According to optB88-vdW//rev-vdW-DF2, bond cleavage in cyclo[C(CH2CO)CHCHCHCH]* yielding cyclo[C(CH2)CHCHCHCH]* and CO* on the Ir(100) slab (remark: not checked against measurements) has a ΔE_rxn (species adsorbed separately) of -1.05 eV. At the r2SCAN+rVV10 level, the etch step *TaF2 + *F → TaF3(g) (the Ta is an adatom, and takes F from the terrace) on Ta(110) with 7.3 F per nm² on its terrace (1.23 nm² cell) (remark: not checked against measurements; a structure isn't fully relaxed) shows a ΔE to the separated products of 4.30 eV, a desorption energy (E_des) of the gas-phase product of 3.48 eV and a ΔE_des of the volatile product from its most stable adsorbed configuration located of 3.60 eV. At the r2SCAN on r2SCAN+rVV10 geometries level, the reaction Si-O + H2 → Si-H + H-O of one molecule with one Si-O bond in BSG (Si30B8O72, B:Si = 4:15) (at one 1.62 Å bond picked for a low transition state, with the attacked Si bonded to 4 O, and the leaving O to 1 B and 1 Si at an angle of 136° to the bond) (remark: the same calculation in r2SCAN+rVV10 missed its lab check on reaction energies; the glass is a bond-switching model) shows an E(product) − E(empty glass) − E(free molecule) of 0.94 eV. At the optB88-vdW//rev-vdW-DF2 level, dissociation of adsorbed W(cyclo[CCHCHCHCHCH]) into W* and cyclo[CCHCHCHCHCH]* on W(110) (remark: this method puts whole depositions too far uphill; an adsorbate's ring lies on the surface, and has nearly left its metal) shows a ΔE_rxn (species adsorbed separately) of 0.39 eV. According to optB88-vdW//rev-vdW-DF2, SiCl2N(CH3)2* → SiClN(CH3)2* + Cl* on Si-terminated HfSi(210) (b < c < a) (remark: not checked against measurements) has a ΔE_rxn (species adsorbed separately) of -0.39 eV. At the RPBE//rev-vdW-DF2 level, the CH2C(CH2)NH2* → CH2C(CH2)NH* + H* step on the (001) face of Al/Cu-terminated η2-CuAl, indexed with b < c < a (remark: not checked against measurements) shows a ΔE_rxn (species adsorbed separately) of -0.26 eV. At the r2SCAN+rVV10 level, the reaction Mg-O-H* + SiH3(NiPr2) → Mg-O-SiH3* + HNiPr2 (next cycle's ligand exchange; following O-H* + MgCp2 → O-Mg(C5H5)* + CpH and then O-Mg(C5H5)* + H2O → O-Mg(OH)* + CpH; the grafted Mg is bonded to two O and one OH of the surface) on α-cristobalite SiO2(101) with a single-silanol density of 4.9 nm⁻² (1.63 nm² cell) (remark: not checked against measurements; the reference surface relaxed to a lower form; the starting fragment isn't quite the equation's; the surface rearranged as it relaxed) shows an overall reaction energy ΔE (isolated reactants → isolated products) of -0.62 eV. At the optB88-vdW//rev-vdW-DF2 level, the reaction HCOOH* → HCO* + OH* on Rh(211) precovered with 1.7 (MeCp) per nm² (1.78 nm² cell) (remark: not checked against measurements; the layer rearranges into a lower form than its reference; the layer has a lower arrangement that the search missed) shows a ΔE_rxn (species adsorbed separately) of -0.59 eV. According to optB88-vdW//rev-vdW-DF2, the reaction Ti(N(CH3)2)3(Cp)* → Ti(N(CH3)2)2(Cp)* + N(CH3)2* on Si-terminated TiSi(210) (axes b < c < a) (remark: this method puts whole depositions too far uphill) has a ΔE_rxn (species adsorbed separately) of -1.32 eV. According to optB88-vdW//rev-vdW-DF2, the decomposition of surface-bound CH3CH2OH to surface-bound CH3CHOH and H on Ru(0001) with 2.0 coadsorbed CH2CHCHCH2 per nm² (1.02 nm² cell) (remark: not checked against measurements) has a ΔE_rxn (species adsorbed separately) of -0.10 eV. According to RPBE//rev-vdW-DF2, the reaction SiH3Cl* → SiH3* + Cl* on Co/Si-terminated CoSi(100) precovered with 0.6 iPr-dad per nm² (1.56 nm² cell, iPr-dad: 1,4-diisopropyl-1,4-diazabutadiene) (remark: not checked against measurements; it may split as it lands) has a ΔE_rxn (species adsorbed separately) of -0.10 eV. According to RPBE//r2SCAN+rVV10, the etch step (*N)2(*NH)Si(NH2) + HF(g) + NH3(g) → (*N)(*NH)SiF(NH2) + *NH + NH3(g) (HF breaking the Si-N back bond (to *N), with NH3 as the proton's relay) on amorphous Si3N4 slab bearing 4.3 NH2 and 4.3 NH per square nanometer of surface (at the Si that starts bonded to N at 1.71, N at 1.71, N at 1.81 and N at 1.85 Å, whose 1.81 Å bond breaks, 1.16 nm² cell) (remark: not checked against measurements; one patch of a glass that a learned potential made; one site of one small amorphous model; the surface is metastable, as it has a lower form) has an overall reaction energy at the best site identified (reactants and products both separated) of -1.77 eV. At the rev-vdW-DF2 level, the formation of SiH3SiH2* and SiH3* from Si3H8* on the Si-terminated (110) face of Mo3Si precoated with silicon at 8.9 at./nm² (1.35 nm² cell) (remark: not checked against measurements) shows a ΔE_rxn (species adsorbed separately) of -1.18 eV. According to optB88-vdW//rev-vdW-DF2, CuI* → Cu* + I* on θ-CuAl2(001) (Al-terminated) with 21.9 Cu/nm² preadsorbed (1.46 nm² cell) (remark: this method puts whole depositions too far uphill; the surface itself rearranges; the layer rearranges into a lower form than its reference; an adsorbed state may be short-lived; it may split as it lands; the layer has a lower arrangement that the search missed; the layer is metastable; the products may have a lower form, or attract) has a ΔE_rxn (species adsorbed separately) of 0.95 eV. At the rev-vdW-DF2 level, the reaction NH* + O* → OH* + N* on Al/Ru-terminated RuAl(110) (remark: not checked against measurements) shows a ΔE_rxn (species adsorbed separately) of 0.47 eV. At the PBE0-D3(BJ) on r2SCAN+rVV10 geometries level, the reaction Al-N + HCl → Al-Cl + H-N of one molecule with one Al-N bond in non-crystalline Al3O3N (at one 1.87 Å bond picked for a low transition state, with the attacked Al bonded to 2 O and 2 N, and the leaving N to 4 Al at angles of 82°, 110° and 156° to the bond) (remark: the same calculation in r2SCAN+rVV10 missed its lab check on reaction energies; a learned potential made the glass; other bonds change too; the search is unsure in glasses with a metal; the molecule falls apart with no barrier) shows an E(product) − E(empty glass) − E(free molecule) of 0.06 eV. At the r2SCAN+rVV10 level, the etch step ClF3(g) → Cl (on 3 Ni) + 3 F (each on 3 Ni) (ClF3 breaking its Cl-F bond) on adsorbate-free Ni(111) (0.83 nm² cell) (remark: not checked against measurements) shows a reaction energy with the separated reactants as the zero of energy of -10.41 eV. According to HSE06-D3(BJ)//r2SCAN+rVV10, the etch step COF2(g) → COF (on 1 Cu and 1 O) + F (on 2 Cu), with the surface's Cu-Cu formed, and Cu-Cu, Cu-Cu, Cu-O and Cu-O parted (COF2 breaking its C-F bond) on clean (111) surface of Cu2O (1.24 nm² cell) (remark: not checked against measurements; the reference surface relaxed to a lower form; the surface is metastable, as it has a lower form) has a reaction energy with the separated reactants as the zero of energy of -1.44 eV. According to optB88-vdW//rev-vdW-DF2, AlCl* dissociation to Al* and Cl* on Al-terminated Ni2Al3(10-11) (remark: this method puts whole depositions too far uphill) has a ΔE_rxn (species adsorbed separately) of -0.32 eV. At the optB88-vdW//rev-vdW-DF2 level, cyclo[C(CH2CH3)CH2CH2CH2CH2](ads) → cyclo[C(CH2CH3)CH2CH2CH2CH](ads) + H(ads) over Al-terminated NiAl (100) (remark: not checked against measurements) shows a ΔE_rxn (species adsorbed separately) of -0.63 eV. At the RPBE//r2SCAN+rVV10 level, the etch step (*Si)GeH3 → *SiH + GeH2(g) (GeH2 leaving; once the site has reacted with 2 H2) on Si0.5Ge0.5(100)(2×1) with two H per dimer (one on each atom) (at the Ge that starts bonded to H at 1.53, H at 1.53, H at 1.54 and Si at 2.40 Å, whose 1.53 Å bond breaks, whose 2.40 Å bond breaks, 1.22 nm² cell) (remark: r2SCAN+rVV10 missed its lab check on desorption; may include the relief of strain in an etched pit; one random arrangement of the alloy) shows an energy change on reaction to the separated products of 1.12 eV. At the rev-vdW-DF2//r2SCAN+rVV10 level, the ligand transfer F* + ZrCl4 → Cl* + ZrFCl3, which hands Cl to a top Zn atom (originally bonded to 4 F and 1 O) on fluorinated wurtzite ZnO(10-10) with 11.9 F/nm² (1.34 nm² cell) (remark: not checked against measurements; the surface is metastable, as it has a lower form) shows an overall reaction energy, separated reactants to separated products of -0.76 eV, an energy of the adsorbed products relative to the separated reactants, before desorption of -1.87 eV and a desorption energy (E_des) of the gas-phase product of 1.11 eV. According to RPBE//r2SCAN+rVV10, the reaction AsH* → As* + H* (decomposition of an adsorbed fragment; the group's H moves to a surface Ge atom that is three or more bonds from its site) bridging neighbouring atoms of two dimers in one row (Ge and Ge) on clean Ge(001)-(2×1) apart from the reaction site (2.56 nm² cell) (remark: not checked against measurements; other bonds change too; the surface rearranged as it relaxed) has a ΔE_rxn of -0.18 eV. According to rev-vdW-DF2 on r2SCAN+rVV10 geometries, the reaction Ge-O + HBr → Ge-Br + H-O of one molecule with one Ge-O bond in non-crystalline GeO2 (at one 1.76 Å bond picked as typical, with the attacked Ge bonded to 4 O, and the leaving O to 2 Ge at an angle of 116° to the bond) (remark: the same calculation in r2SCAN+rVV10 missed its lab check on reaction energies; a learned potential made the glass; the attacked bond doesn't fully break) has an E(product) − E(empty glass) − E(free molecule) of 0.44 eV. At the rev-vdW-DF2 on r2SCAN+rVV10 geometries level, the reaction Si-Si + NH3 → Si-NH2 + H-Si of one molecule with one Si-Si bond in Si40O70 model of amorphous SiOₓ with x = 1.75 (mean over 3 typical bonds) (remark: the same calculation in r2SCAN+rVV10 missed its lab check on reaction energies; the glass is a bond-switching model; many such bonds gave no path) shows an E(product) − E(empty glass) − E(free molecule) of 0.39 eV. According to r2SCAN+rVV10, the reaction Ta-O + CH3OH → Ta-OCH3 + H-O of one molecule with one Ta-O bond in non-crystalline Ta2O5 (at one 1.84 Å bond picked as typical, with the attacked Ta bonded to 6 O, and the leaving O to 2 Ta at an angle of 145° to the bond) (remark: this method missed its lab check on reaction energies; a learned potential made the glass; other bonds change too; the search is unsure in glasses with a metal; the attacked bond doesn't fully break; includes a lasting rearrangement of the glass) has an E(product) − E(empty glass) − E(free molecule) of 0.80 eV. At the r2SCAN+rVV10 level, the etch step (*Si)3SiH + Br(g) → (*Si)3Si• + HBr(g) (Br• taking H) on hydrogen-terminated silicon (111) with one Si-H bond per top-layer atom (1.15 nm² cell) (remark: not checked against measurements; the product is barely a minimum; without the halogen atom's spin-orbit coupling) shows a reaction energy ΔEr (free reactants to adsorbed products, desorption excluded) of -0.81 eV. According to PBE0-D3(BJ) on r2SCAN+rVV10 geometries, the reaction Hf-O + HBr → Hf-Br + H-O of one molecule with one Hf-O bond in non-crystalline HfSiO4 (at one 1.95 Å bond picked for a low product, with the attacked Hf bonded to 6 O, and the leaving O to 2 Hf at an angle of 107° to the bond) (remark: the same calculation in r2SCAN+rVV10 missed its lab check on reaction energies; a learned potential made the glass; other bonds change too; the search is unsure in glasses with a metal; the molecule splits at another bond first; the attacked bond doesn't fully break) has an E(product) − E(empty glass) − E(free molecule) of -1.45 eV. At the optB88-vdW//rev-vdW-DF2 level, the dissociation of adsorbed SiH2C(CH3)(NCH3)2 into adsorbed SiHC(CH3)(NCH3)2 and H on Ni/Si-terminated NiSi(010) (b < a < c setting) (remark: not checked against measurements) shows a ΔE_rxn (species adsorbed separately) of -0.04 eV. According to r2SCAN+rVV10, the reaction CH3* + H* → CH4(g) (recombinative desorption) at two bonded surface atoms (Ga-CH3 and As-H) on otherwise clean (110) surface of GaAs subjected to −3.0% strain in the surface plane (1.27 nm² cell) (remark: not checked against measurements) has a reaction energy including product desorption of -0.23 eV, a reaction energy with products still adsorbed of -0.40 eV and an E_des of the gaseous product of 0.17 eV. According to optB88-vdW//rev-vdW-DF2, SiH2N(CH3)2(ads) → N(CH3)2(ads) + SiH2(ads) on mixed-terminated (Si/Ti) Ti5Si3(0001) (remark: not checked against measurements; the program warned about an electronic state) has a ΔE_rxn (species adsorbed separately) of 0.14 eV. At the rev-vdW-DF2 level, the surface reaction Si2H6_ad → SiH3SiH2_ad + H_ad on Si-terminated NbSi2(10-12) in the presence of 5.2 coadsorbed I per nm² (1.53 nm² cell) (remark: not checked against measurements; the surface itself rearranges; an adsorbed state may be short-lived; the layer rearranges into a higher form than its reference, and a lower one may exist) shows a ΔE_rxn (species adsorbed separately) of -0.65 eV.